First-principles data

HISS gives interstitial Co in α-Al2O3 in R-3c (net spin 1 μB at charge 0 and 0 μB at charge -1) (remark: one charge is never the lowest (negative U); a lower electronic state was found; one vibration describes it poorly; such barriers missed their lab check, and real ones can be far lower) a classical electron trapping barrier from configuration-coordinate potential energy curves, defect charge 0 before capture of 0.40 eV and an E_b (Marcus), electron capture, q = 0 of 0.09 eV.